We ran r²SCAN on Pd3In7 (space group #229) and found that its cell parameter a is 9.515 angstrom, its crystallographic density D_x is 8.659 g/cm³, its average nearest-neighbour interatomic distance is 2.793 angstrom, its distance from palladium to the closest atom in its first coordination shell is 2.783 angstrom and its maximum distance from Pd to its first-shell neighbors is 2.889 angstrom. When it is measured, a = 9.428 Å (Ru3Sn7 type, grown from In flux, powder XRD).
When C3Cl3N3 (space group #15) (at 2 GPa) is calculated with HSE06+D3, the cell parameter a is 12.63 angstrom, the b is 7.227 angstrom, the cell length c is 7.176 angstrom, the crystallographic density D_x is 2.169 g/cm³, the average nearest-neighbour interatomic distance is 1.444 angstrom and the distance from nitrogen to the closest atom in its first coordination shell is 1.322 angstrom.
When Pb2Mg3S4Se (space group #160) is calculated with r²SCAN, the cell parameter a is 4.123 angstrom, the cell length c is 56.24 angstrom, the crystallographic density D_x is 4.180 g/cm³ and the average nearest-neighbour interatomic distance is 2.573 angstrom.
We ran r²SCAN on Bi2RuAlO6 (space group #148) and found that its cell parameter a is 5.612 angstrom, its cell length c is 12.84 angstrom, its crystallographic density D_x is 9.132 g/cm³, its average nearest-neighbour interatomic distance is 2.025 angstrom, its distance from bismuth to the closest atom in its first coordination shell is 2.395 angstrom and its maximum distance from Bi to its first-shell neighbors is 2.398 angstrom.